When an O atom (of a hydroxyl; neighbours Zn at 1.93 Å (which has 4 O), In at 2.13 Å (6 O), Zn at 2.17 Å (5 O); H at 0.979 Å; 0.98 Å from the defect) at interstitial H (charge +1; as a hydroxyl; nearest metals Zn at 2.2 Å, Zn at 2.4 Å, In at 2.5 Å, Ga at 2.7 Å and Ga at 2.8 Å) in a-InGaZnO4 is calculated with LAK with a full core hole on r2SCAN geometries (remark: such values missed their lab check; a learned potential made the glass), the oxygen K-edge absorption threshold shift ΔE relative to the same atom in the absence of the defect is 1.65 eV and the O K-edge XAS spectral centroid relative to that of the same atom in the absence of the defect is 0.85 eV. We ran r2SCAN+rVV10 on WF6 adsorbed on α-cristobalite SiO2(101) with 4.9 single silanols per nm² (coverage 0.61 per nm², intact) and found that its shortest nonbonded distance from F of the adsorbed species to H of the substrate surface is 2.35 Å and its largest change in W-F bond length on adsorption is 0.010 Å. When the gas-phase reaction Mo(EtCp)2H2 + H2 → Mo(EtCp)H3 + EtCpH is calculated with CCSD(T)//PBE0-D3(BJ) (remark: not checked against measurements; a ground state's spin is unsure), the ΔH_298K for the reaction is 353.2 kJ mol⁻¹. When the titanium disilicide (113) surface (space group No. 70) (outer planes as cut: Ti/Ti/Si/Si at depths of 0.0/0.6/0.8/1.4 Å, axes: 4.8 × 8.3 × 8.5 Å) is calculated with rev-vdW-DF2 (remark: not checked against measurements), the vacuum work function is 3.42 eV. Measurements on TiSi2 (Fddd) find a work function of 3.95 eV.